Calculated properties

| Crystal | Space group | Functional | Result |
|---|---|---|---|
| Ga2AlAs3 | P3m1, trigonal | PET-OMat-S (machine-learned potential) | volume 23.7 Å³ per atom |
| TaMoSe2Te2 | P-6m2 | r²SCAN+rVV10 | theoretical band gap 0.00 eV |
| PbHgZn6S8 | P3m1, trigonal | PBEsol | density 5.140 g/cm³; mean distance to the nearest neighbour 2.382 Å; lattice constant a 3.850 Å; lattice constant c 26.59 Å; mean distance from the Pb site to its 4 nearest neighbours 2.783 Å |
| GeSSe | P3m1, trigonal | optB88-vdW | elastic constant C44 9.04 GPa |